Simulation summary

| Crystal | System | Functional | Remark | Reaction barrier measured from the free molecule and the empty glass [eV] |
|---|---|---|---|---|
| Y2Si2O7 with an amorphous structure | reaction Si-O + NH3 → Si-NH2 + H-O of one molecule with one Si-O bond, for cleavage of one typical Si–O bond of length 1.64 Å, Si center bound to 4 O, departing O bound to 2 Si and 1 Y, angles at O of 101° and 121° to the bond | r2SCAN on r2SCAN+rVV10 geometries | barely checked against measurements; a learned potential made the glass; other bonds change too; probably about 0.2 eV too low, to judge by coupled cluster on molecules; the search is unsure in glasses with a metal; the highest of 2 saddles; includes a lasting rearrangement of the glass | 2.69 |